crystal  symmetry  functional  formation energy per atom [eV per atom]
Bi3Hf4Te  Pmmn  r2SCAN+rVV10  -0.42
LaS3Sb  Pnma  r2SCAN+rVV10  -1.40
As3Ga5Te3  Pmm2  r2SCAN+rVV10  -0.40
Co12P7Ti2  P-6  DFT-r2SCAN  -0.65